LAK on r²SCAN geometries run on a-InZnO (In:Zn = 1:5), O atom (bonded to 1 In and 3 Zn; 3.98 Å from the defect) at an O vacancy holding one H (charge +1; as H on metal; the missing O was bonded to 2 In and 1 Zn; nearest metals Zn at 2.0 Å, In at 2.1 Å, In at 2.5 Å, Zn at 2.8 Å and Zn at 3.2 Å) (remark: such values missed their lab check; a learned potential made the glass) finished: C_Q (e²qQ/h) of ¹⁷O = -3.47 MHz
LAK on r²SCAN geometries run on a-GaZnO (Ga:Zn = 2:1), O atom (bonded to 2 Ga and 1 Zn; 3.85 Å from the defect) (the higher in coupling of 2 such) at interstitial H (charge +1; as a hydroxyl; nearest metals Zn at 2.4 Å, Zn at 2.5 Å, Ga at 2.6 Å, Zn at 2.7 Å and Ga at 3.0 Å) (remark: such values missed their lab check; a learned potential made the glass; includes a lasting rearrangement of the glass) finished: C_Q (e²qQ/h) of ¹⁷O = 5.00 MHz
HSE06 on r²SCAN geometries run on a-GaZnO (Ga:Zn = 1:2), O atom (bonded to 1 Ga and 2 Zn; 3.19 Å from the defect) at an O vacancy holding two H (charge +2; as one H on metal and a hydroxyl; the missing O was bonded to 1 Ga and 3 Zn; nearest metals Ga at 1.7 Å, Zn at 2.1 Å, Zn at 2.3 Å, Zn at 2.9 Å and Ga at 3.4 Å) (remark: such values missed their lab check; a learned potential made the glass) finished: C_Q (e²qQ/h) of ¹⁷O = 6.56 MHz
r²SCAN run on amorphous In-Zn oxide (In:Zn = 2:1), O atom (bonded to 4 In at 2.08 to 2.29 Å), defect-free, quenched sample 3 (remark: such values missed their lab check; a learned potential made the glass) finished: C_Q (e²qQ/h) of ¹⁷O = 2.63 MHz, quadrupolar asymmetry parameter ηQ = 0.43
HSE06 on r²SCAN geometries run on amorphous In-Ga-Zn oxide (In:Ga:Zn = 1:3:2), O atom (bonded to 2 Ga and 1 Zn; 3.82 Å from the defect) at interstitial H (charge -1; as a hydroxyl; nearest metals Ga at 2.5 Å, Zn at 2.5 Å, Zn at 2.6 Å, Ga at 2.7 Å and In at 2.9 Å) (remark: such values missed their lab check; a learned potential made the glass; metals trap two of the electrons, and in HSE06 such forms are almost never as stable as charge +1; includes a lasting rearrangement of the glass; the sign means little, as η is near 1) finished: C_Q (e²qQ/h) of ¹⁷O = 5.71 MHz
r²SCAN run on a-InZnO (In:Zn = 1:3), O atom (bonded to 3 In and 1 Zn; 3.12 Å from the defect) at an O vacancy (charge 0; the missing O was bonded to 2 In and 2 Zn; nearest metals In at 1.5 Å, In at 2.0 Å, Zn at 2.5 Å, Zn at 2.9 Å and Zn at 3.0 Å) (remark: such values missed their lab check; a learned potential made the glass; includes a lasting rearrangement of the glass) finished: C_Q (e²qQ/h) of ¹⁷O = 2.35 MHz, quadrupolar asymmetry parameter ηQ = 0.40
r²SCAN run on In-Ga-Zn oxide (amorphous, 10:1:1 metal atomic ratio), O atom (bonded to 3 In at 2.02 to 2.19 Å), pristine, quenched model 5 (remark: such values missed their lab check; a learned potential made the glass) finished: C_Q (e²qQ/h) of ¹⁷O = 4.85 MHz, quadrupolar asymmetry parameter ηQ = 0.40
LAK on r²SCAN geometries run on a-InGaO (In:Ga = 3:1), O atom (bonded to 2 In and 1 Ga; 2.23 Å from the defect) at an O vacancy (charge +2; the missing O was bonded to 3 In and 1 Ga; nearest metals Ga at 2.0 Å, In at 2.3 Å, In at 2.7 Å, In at 2.8 Å and In at 3.1 Å) (remark: such values missed their lab check; a learned potential made the glass) finished: C_Q (e²qQ/h) of ¹⁷O = -4.10 MHz
LAK on r²SCAN geometries run on a-InGaO (In:Ga = 1:2), O atom (bonded to 3 Ga; 2.96 Å from the defect) at an O vacancy holding one H (charge +1; as H on metal; the missing O was bonded to 1 In and 2 Ga; nearest metals Ga at 1.7 Å, In at 2.2 Å, Ga at 2.4 Å, In at 3.2 Å and Ga at 3.6 Å) (remark: such values missed their lab check; a learned potential made the glass) finished: C_Q (e²qQ/h) of ¹⁷O = 5.09 MHz
LAK on r²SCAN geometries run on In-Ga-Zn oxide (amorphous, 2:1:2 metal atomic ratio), O atom (bonded to 2 In and 1 Ga; 3.12 Å from the defect) at interstitial H (charge -1; as H on metal; nearest metals Ga at 1.7 Å, In at 1.8 Å, Zn at 3.0 Å, In at 3.0 Å and Zn at 3.1 Å) (remark: such values missed their lab check; a learned potential made the glass; usually not the lowest form at this charge; includes a lasting rearrangement of the glass) finished: C_Q (e²qQ/h) of ¹⁷O = 4.85 MHz
LAK on r²SCAN geometries run on a-InZnO (In:Zn = 1:1), O atom (bonded to 2 In and 2 Zn; 3.03 Å from the defect) at interstitial H (charge +1; as a hydroxyl; nearest metals Zn at 2.3 Å, Zn at 2.3 Å, Zn at 2.6 Å, In at 2.6 Å and In at 2.8 Å) (remark: such values missed their lab check; a learned potential made the glass) finished: C_Q (e²qQ/h) of ¹⁷O = -1.93 MHz
HSE06 on r²SCAN geometries run on In-Ga-Zn oxide (amorphous, 2:3:1 metal atomic ratio), O atom (bonded to 2 In, 1 Ga and 1 Zn at 1.96 to 2.24 Å), pristine, quenched model 4 (remark: such values missed their lab check; a learned potential made the glass) finished: C_Q (e²qQ/h) of ¹⁷O = 3.26 MHz